DFT results

We ran hybrid DFT (HSE06) on Sr2HgO3 (R-3m) (constrained to the Ba2HgO3 lattice) and found that its mean distance to the closest neighbouring atom is 2.357 Å and its Sr-site bond length averaged over the 6 nearest neighbours is 2.727 Å.
We ran DFT (r2SCAN) on L12 ScIr3 and found that its electron-phonon coupling parameter is 0.884 and its mean free path of electrons at 300 K is 3.673 nm.
When Rb2NbF4 (I4/mmm) is calculated with WC, the DOS within ~0.2 eV of EF is 0.747 states/eV per atom.
When MgAgPdAu (Pmmm) is calculated with r2SCAN+D3(BJ)-ATM, the DOS within ~0.2 eV of EF is 0.210 states/eV per atom, the average Fermi velocity is 9.145 10⁵ m/s, the directionally averaged bare plasma frequency is 5.894 eV and the directionally averaged resistivity–mean free path product is 15.88 10⁻¹⁶ Ω m².
We ran PET-OMat-S (machine-learned potential) on CoSc3N (Pm-3m) and found that its Voigt–Reuss–Hill shear modulus is 49.84 GPa, its Young's modulus (Voigt–Reuss–Hill average) is 128.9 GPa, its single-crystal elastic constant C11 is 163.6 GPa, its single-crystal elastic constant C12 is 74.50 GPa, its single-crystal elastic constant C44 is 53.73 GPa and its isotropic Poisson ratio (VRH) is 0.294.
We ran hybrid DFT (HSE06) on Rb2Ga2SiGe (P-6m2) (+2% biaxial strain in the (0001) plane) and found that its unit-cell edge length a is 4.306 Å, its length of lattice vector c is 11.59 Å, its ρ is 3.667 g/cc, its mean distance to the closest neighbouring atom is 2.928 Å, its minimum distance from Ge to its nearest neighbors is 2.486 Å and its distance from Ge to its farthest first-shell neighbor is 2.486 Å.
When SrIn2P2 (R-3m) is calculated with DFT (PBEsol) (remark: without LO-TO splitting), the maximum zone-center phonon frequency (no LO-TO splitting) is 271 cm⁻¹.
When WNi2Al3 (P4/mmm) is calculated with DFT (PBEsol), the ρλ perpendicular to the c-axis is 13.66 10⁻¹⁶ Ω m², the ρ × λ parallel to the c axis is 15.14 10⁻¹⁶ Ω m², the isotropic Poisson ratio (VRH) is 0.300, the longitudinal sound velocity vl (polycrystalline) is 6.050 km/s, the transverse sound velocity vt of the polycrystalline aggregate is 3.233 km/s and the Debye temperature ΘD from the average sound velocity is 459.3 K.
When MgRuPtAl (F-43m) is calculated with DFT (PBEsol), the DOS within ~0.2 eV of EF is 0.323 states/eV per atom, the average Fermi velocity is 7.609 10⁵ m/s, the Voigt–Reuss–Hill shear modulus is 101.1 GPa, the Young's modulus (Voigt–Reuss–Hill average) is 255.2 GPa, the single-crystal elastic constant C11 is 298.4 GPa and the single-crystal elastic constant C12 is 119.2 GPa.
We ran DFT (PBEsol) on BaCaBiAsO6 (R3) (remark: without LO-TO splitting) and found that its maximum zone-center phonon frequency (no LO-TO splitting) is 650 cm⁻¹.
When TiAgCuSn (F-43m) is calculated with DFT (PBEsol), the lowest optical phonon frequency at Γ (imaginary shown as negative) is 114.8 cm⁻¹.
When Mg4RhZn (P4/mmm) is calculated with hybrid DFT (HSE06), the theoretical electronic band gap is 0.0 eV.